formula; space group; case; method; result
YSe; I4/mmm; I substituting for Se, under -2.4% of biaxial strain in the (001) plane, 1 in 16; PET-OMat-S (machine-learned potential); substitutional energy 3.0 eV
(112̄0)-oriented trigonal Ga₂AlSb₃ surface; P3m1; 8.8 Å thick layer; HSE06@PBE; IP 5.0 eV